Relaxed structures from a DFT study of CH3I adsorbed on Si/Ti-terminated C54-TiSi2(131) (axes a < b < c)

They can include metastable forms and reference structures, such as a clean host or a free molecule. Learned potentials proposed many of the starting structures, and made any amorphous part.

A slab (CH3ISi48Ti24), relaxed in rev-vdW-DF2 with the first 36 atoms held:
77
Lattice="11.2998 0 0 -0.3276 9.7828 0 0 0 25" pbc="T T F"
Ti 2.534 0.134 6.02
Si -0.004 1.211 6
Si 8.731 2.317 6.04
Ti 6.192 3.394 6.02
Si 3.653 4.472 6
Si 1.088 5.578 6.04
Ti 9.849 6.655 6.02
Si 7.311 7.733 6
Si 4.746 8.839 6.04
Si 6.667 0.95 6.575
Si 4.103 2.057 6.615
Ti 1.564 3.134 6.596
Si 10.325 4.211 6.575
Si 7.76 5.317 6.615
Ti 5.221 6.395 6.596
Si 2.682 7.472 6.575
Si 0.117 8.578 6.615
Ti 8.879 9.656 6.596
Si 4.083 0.167 8.302
Si 1.518 1.274 8.342
Ti 10.279 2.351 8.322
Si 7.74 3.428 8.302
Si 5.175 4.535 8.342
Ti 2.636 5.612 8.322
Si 0.098 6.689 8.302
Si 8.832 7.796 8.342
Ti 6.294 8.873 8.322
Si 8.189 1.013 8.918
Ti 5.651 2.09 8.898
Si 3.112 3.168 8.878
Si 0.547 4.274 8.918
Ti 9.308 5.351 8.898
Si 6.769 6.428 8.878
Si 4.204 7.535 8.918
Ti 1.666 8.612 8.898
Si 10.427 9.69 8.878
Si 0.514 2.392 10.626
Si 4.173 5.654 10.628
Si 7.829 8.913 10.625
Si 5.601 0.261 10.684
Ti 3.043 1.33 10.683
Si 9.26 3.519 10.682
Ti 6.705 4.592 10.678
Si 1.62 6.782 10.681
Ti 10.359 7.851 10.684
Ti 9.734 1.038 11.201
Si 7.228 2.148 11.188
Ti 2.086 4.303 11.2
Si 10.888 5.409 11.177
Ti 5.746 7.567 11.215
Si 3.244 8.67 11.183
Si 0.952 0 11.279
Si 4.611 3.264 11.284
Si 8.263 6.526 11.281
Ti 7.133 0.28 12.895
Si 4.681 1.287 12.903
Ti 10.79 3.547 12.89
Si 8.345 4.545 12.887
Ti 3.15 6.808 12.894
Si 0.699 7.807 12.908
Si 1.977 2.473 12.974
Si 5.64 5.725 12.964
Si 9.29 8.993 12.966
Ti 2.554 0.006 13.444
Ti 9.873 6.524 13.44
Si 11.26 1.054 13.489
Si 8.761 2.1 13.505
Ti 6.217 3.264 13.486
Si 3.604 4.317 13.47
Si 1.109 5.369 13.52
Si 7.286 7.57 13.502
Si 4.758 8.635 13.527
I 6.484 3.466 16.279
H 5.91 6.099 16.267
H 4.383 5.146 16.48
C 5.414 5.291 16.814
H 5.499 5.398 17.899

A slab (CH3ISi48Ti24), relaxed in rev-vdW-DF2 with the first 36 atoms held:
77
Lattice="11.2998 0 0 -0.3276 9.7828 0 0 0 25" pbc="T T F"
Ti 2.534 0.134 6.02
Si -0.004 1.211 6
Si 8.731 2.317 6.04
Ti 6.192 3.394 6.02
Si 3.653 4.472 6
Si 1.088 5.578 6.04
Ti 9.849 6.655 6.02
Si 7.311 7.733 6
Si 4.746 8.839 6.04
Si 6.667 0.95 6.575
Si 4.103 2.057 6.615
Ti 1.564 3.134 6.596
Si 10.325 4.211 6.575
Si 7.76 5.317 6.615
Ti 5.221 6.395 6.596
Si 2.682 7.472 6.575
Si 0.117 8.578 6.615
Ti 8.879 9.656 6.596
Si 4.083 0.167 8.302
Si 1.518 1.274 8.342
Ti 10.279 2.351 8.322
Si 7.74 3.428 8.302
Si 5.175 4.535 8.342
Ti 2.636 5.612 8.322
Si 0.098 6.689 8.302
Si 8.832 7.796 8.342
Ti 6.294 8.873 8.322
Si 8.189 1.013 8.918
Ti 5.651 2.09 8.898
Si 3.112 3.168 8.878
Si 0.547 4.274 8.918
Ti 9.308 5.351 8.898
Si 6.769 6.428 8.878
Si 4.204 7.535 8.918
Ti 1.666 8.612 8.898
Si 10.427 9.69 8.878
Si 0.514 2.392 10.626
Si 4.173 5.654 10.628
Si 7.829 8.913 10.625
Si 5.601 0.26 10.684
Ti 3.043 1.33 10.683
Si 9.26 3.519 10.682
Ti 6.705 4.592 10.678
Si 1.62 6.782 10.681
Ti 10.359 7.851 10.684
Ti 9.734 1.038 11.201
Si 7.228 2.148 11.188
Ti 2.086 4.303 11.2
Si 10.888 5.409 11.177
Ti 5.746 7.567 11.216
Si 3.244 8.67 11.183
Si 0.952 0 11.279
Si 4.611 3.264 11.284
Si 8.264 6.526 11.281
Ti 7.133 0.28 12.895
Si 4.68 1.287 12.902
Ti 10.79 3.547 12.89
Si 8.344 4.545 12.888
Ti 3.15 6.808 12.893
Si 0.699 7.807 12.908
Si 1.977 2.473 12.974
Si 5.64 5.726 12.965
Si 9.29 8.993 12.966
Ti 2.554 0.006 13.444
Ti 9.873 6.524 13.44
Si 11.26 1.054 13.489
Si 8.761 2.1 13.504
Ti 6.216 3.264 13.486
Si 3.604 4.316 13.469
Si 1.109 5.369 13.52
Si 7.285 7.571 13.502
Si 4.758 8.635 13.527
I 6.474 3.456 16.28
H 5.929 6.096 16.303
H 4.386 5.156 16.447
C 5.407 5.283 16.818
H 5.458 5.367 17.907

A slab (CH3ISi48Ti24), relaxed in rev-vdW-DF2 with the first 36 atoms held:
77
Lattice="11.2998 0 0 -0.3276 9.7828 0 0 0 25" pbc="T T F"
Ti 2.534 0.134 6.02
Si -0.004 1.211 6
Si 8.731 2.317 6.04
Ti 6.192 3.394 6.02
Si 3.653 4.472 6
Si 1.088 5.578 6.04
Ti 9.849 6.655 6.02
Si 7.311 7.733 6
Si 4.746 8.839 6.04
Si 6.667 0.95 6.575
Si 4.103 2.057 6.615
Ti 1.564 3.134 6.596
Si 10.325 4.211 6.575
Si 7.76 5.317 6.615
Ti 5.221 6.395 6.596
Si 2.682 7.472 6.575
Si 0.117 8.578 6.615
Ti 8.879 9.656 6.596
Si 4.083 0.167 8.302
Si 1.518 1.274 8.342
Ti 10.279 2.351 8.322
Si 7.74 3.428 8.302
Si 5.175 4.535 8.342
Ti 2.636 5.612 8.322
Si 0.098 6.689 8.302
Si 8.832 7.796 8.342
Ti 6.294 8.873 8.322
Si 8.189 1.013 8.918
Ti 5.651 2.09 8.898
Si 3.112 3.168 8.878
Si 0.547 4.274 8.918
Ti 9.308 5.351 8.898
Si 6.769 6.428 8.878
Si 4.204 7.535 8.918
Ti 1.666 8.612 8.898
Si 10.427 9.69 8.878
Si 0.513 2.393 10.622
Si 4.169 5.651 10.647
Si 7.837 8.916 10.62
Si 5.603 0.253 10.68
Ti 3.047 1.32 10.685
Si 9.252 3.519 10.681
Ti 6.699 4.592 10.679
Si 1.631 6.776 10.683
Ti 10.356 7.849 10.659
Ti 9.729 1.047 11.22
Si 7.22 2.152 11.18
Ti 2.083 4.297 11.224
Si 10.887 5.406 11.181
Ti 5.76 7.559 11.181
Si 3.236 8.656 11.202
Si 0.943 0.01 11.265
Si 4.604 3.258 11.289
Si 8.269 6.523 11.266
Si 0.627 7.83 12.809
Ti 7.154 0.291 12.883
Si 4.675 1.285 12.927
Ti 10.782 3.531 12.885
Si 8.329 4.55 12.903
Si 1.962 2.456 12.973
Si 5.633 5.751 12.972
Ti 3.117 6.841 12.999
Si 9.305 8.992 12.973
Ti 6.197 3.271 13.445
Ti 9.854 6.528 13.435
Si 11.263 1.05 13.512
Si 8.728 2.13 13.528
Si 3.642 4.294 13.475
Si 1.041 5.385 13.488
Si 7.303 7.568 13.468
Si 4.856 8.633 13.455
Ti 2.21 9.77 13.477
I 2.719 8.022 15.704
H 0.009 8.155 16.1
H 0.616 6.536 16.69
C 0.751 7.622 16.705
H 0.833 8.026 17.718

A slab (CH3ISi48Ti24), relaxed in rev-vdW-DF2 with the first 36 atoms held:
77
Lattice="11.2998 0 0 -0.3276 9.7828 0 0 0 25" pbc="T T F"
Ti 2.534 0.134 6.02
Si -0.004 1.211 6
Si 8.731 2.317 6.04
Ti 6.192 3.394 6.02
Si 3.653 4.472 6
Si 1.088 5.578 6.04
Ti 9.849 6.655 6.02
Si 7.311 7.733 6
Si 4.746 8.839 6.04
Si 6.667 0.95 6.575
Si 4.103 2.057 6.615
Ti 1.564 3.134 6.596
Si 10.325 4.211 6.575
Si 7.76 5.317 6.615
Ti 5.221 6.395 6.596
Si 2.682 7.472 6.575
Si 0.117 8.578 6.615
Ti 8.879 9.656 6.596
Si 4.083 0.167 8.302
Si 1.518 1.274 8.342
Ti 10.279 2.351 8.322
Si 7.74 3.428 8.302
Si 5.175 4.535 8.342
Ti 2.636 5.612 8.322
Si 0.098 6.689 8.302
Si 8.832 7.796 8.342
Ti 6.294 8.873 8.322
Si 8.189 1.013 8.918
Ti 5.651 2.09 8.898
Si 3.112 3.168 8.878
Si 0.547 4.274 8.918
Ti 9.308 5.351 8.898
Si 6.769 6.428 8.878
Si 4.204 7.535 8.918
Ti 1.666 8.612 8.898
Si 10.427 9.69 8.878
Si 0.517 2.392 10.628
Si 4.171 5.652 10.625
Si 7.829 8.912 10.623
Si 5.6 0.259 10.678
Ti 3.044 1.33 10.679
Si 9.259 3.52 10.684
Ti 6.704 4.592 10.679
Si 1.617 6.783 10.681
Ti 10.358 7.853 10.686
Ti 9.734 1.038 11.197
Si 7.229 2.146 11.182
Ti 2.087 4.304 11.21
Si 10.886 5.408 11.179
Ti 5.746 7.566 11.209
Si 3.243 8.669 11.183
Si 0.954 0.002 11.281
Si 4.608 3.266 11.303
Si 8.264 6.523 11.28
Ti 7.131 0.277 12.887
Si 4.678 1.279 12.882
Ti 10.79 3.547 12.892
Si 8.338 4.546 12.907
Ti 3.147 6.805 12.891
Si 0.697 7.811 12.912
Si 1.991 2.474 12.986
Si 5.623 5.73 12.966
Si 9.288 8.997 12.969
Ti 2.556 0.006 13.447
Ti 9.868 6.525 13.44
Si 11.262 1.056 13.486
Si 8.759 2.097 13.491
Ti 6.216 3.253 13.495
Si 3.618 4.329 13.513
Si 1.1 5.376 13.516
Si 7.279 7.565 13.494
Si 4.761 8.626 13.528
I 5.745 3.339 16.248
H 7.415 1.271 16.737
H 8.33 2.825 16.888
C 7.428 2.275 17.169
H 7.25 2.276 18.247

A slab (CH3ISi48Ti24), relaxed in rev-vdW-DF2 with the first 36 atoms held:
77
Lattice="11.2998 0 0 -0.3276 9.7828 0 0 0 25" pbc="T T F"
Ti 2.534 0.134 6.02
Si -0.004 1.211 6
Si 8.731 2.317 6.04
Ti 6.192 3.394 6.02
Si 3.653 4.472 6
Si 1.088 5.578 6.04
Ti 9.849 6.655 6.02
Si 7.311 7.733 6
Si 4.746 8.839 6.04
Si 6.667 0.95 6.575
Si 4.103 2.057 6.615
Ti 1.564 3.134 6.596
Si 10.325 4.211 6.575
Si 7.76 5.317 6.615
Ti 5.221 6.395 6.596
Si 2.682 7.472 6.575
Si 0.117 8.578 6.615
Ti 8.879 9.656 6.596
Si 4.083 0.167 8.302
Si 1.518 1.274 8.342
Ti 10.279 2.351 8.322
Si 7.74 3.428 8.302
Si 5.175 4.535 8.342
Ti 2.636 5.612 8.322
Si 0.098 6.689 8.302
Si 8.832 7.796 8.342
Ti 6.294 8.873 8.322
Si 8.189 1.013 8.918
Ti 5.651 2.09 8.898
Si 3.112 3.168 8.878
Si 0.547 4.274 8.918
Ti 9.308 5.351 8.898
Si 6.769 6.428 8.878
Si 4.204 7.535 8.918
Ti 1.666 8.612 8.898
Si 10.427 9.69 8.878
Si 0.513 2.391 10.625
Si 4.172 5.651 10.623
Si 7.831 8.914 10.627
Si 5.602 0.259 10.684
Ti 3.047 1.331 10.678
Si 9.259 3.522 10.681
Ti 6.701 4.592 10.686
Si 1.615 6.781 10.678
Ti 10.359 7.851 10.679
Ti 9.73 1.043 11.212
Si 7.229 2.147 11.179
Ti 2.089 4.306 11.207
Si 10.886 5.408 11.183
Ti 5.749 7.56 11.197
Si 3.244 8.668 11.182
Si 0.951 0.005 11.304
Si 4.606 3.261 11.28
Si 8.268 6.524 11.281
Ti 7.132 0.285 12.892
Si 4.68 1.286 12.909
Ti 10.789 3.544 12.891
Si 8.339 4.55 12.913
Ti 3.145 6.798 12.887
Si 0.694 7.801 12.883
Si 1.965 2.47 12.962
Si 5.63 5.736 12.969
Si 9.303 8.994 12.984
Ti 6.21 3.264 13.439
Ti 9.871 6.527 13.447
Si 11.261 1.067 13.514
Si 8.74 2.116 13.516
Si 3.621 4.303 13.493
Si 1.105 5.363 13.528
Si 7.276 7.577 13.487
Si 4.773 8.619 13.492
Ti 2.229 9.776 13.493
I 2.111 0.148 16.247
H 3.618 8.013 16.766
H 4.402 9.639 16.888
C 3.548 9.022 17.18
H 3.375 9.029 18.26
